When the La-Cu-Zn-Ga compound LaCuZnGa<sub>2</sub> (I-4m2) is calculated with vdW-DF-cx, the formation energy per atom is -0.48 eV per atom. We ran r2SCAN on the Sc-Pt-In compound ScPt<sub>2</sub>In (I-4m2) and found that its formation energy per atom is -0.96 eV per atom. When BiSbSTe2 (C2/m) is calculated with SevenNet-0+D3(BJ) (machine-learned potential), the formation energy per atom is -0.24 eV per atom. When the Mo-Rh-Pt-Al compound MoRhPt<sub>2</sub>Al<sub>4</sub> (P4mm) is calculated with SOGGA11, the formation energy per atom is -0.76 eV per atom. We ran PET-MAD-S 1.6 (machine-learned potential) on In3GaAlP5 (R3m) and found that its formation energy per atom is -0.44 eV per atom. We ran HSE06 on the Y-Zn-Ga compound Y<sub>3</sub>Zn<sub>2</sub>Ga (P4/mmm) and found that its formation energy per atom is -0.50 eV per atom. We ran LDA on CoAg<sub>3</sub>C<sub>6</sub>P<sub>6</sub> (P-31m) (remark: doubtful: it relaxed to a cell whose proportions differ from the given one's by over 8%) and found that its formation energy per atom is 1.26 eV per atom. When RbTaSe2 (P-6m2) is calculated with HSE06 (remark: doubtful: it includes the strain energy of another functional's geometry), the formation energy per atom is -0.99 eV per atom. When zirconium vanadium carbide (ZrV<sub>2</sub>C<sub>2</sub>) (R-3m) is calculated with MACE-MPA-0 (machine-learned potential), the formation energy per atom is -0.50 eV per atom. We ran PET-MAD-S 1.6 (machine-learned potential) on the Hf-Pt-Pd-Cu compound HfPtPdCu (I-4m2) and found that its formation energy per atom is -0.80 eV per atom. We ran PET-OMat-S (machine-learned potential) on niobium palladium phosphide (NbPd<sub>2</sub>P<sub>2</sub>) (P-3m1) and found that its formation energy per atom is -0.51 eV per atom. We ran r2SCAN+rVV10 on HgAl<sub>2</sub>SeTe<sub>3</sub> (P1) (remark: doubtful: it includes the strain energy of another functional's geometry) and found that its formation energy per atom is -0.53 eV per atom.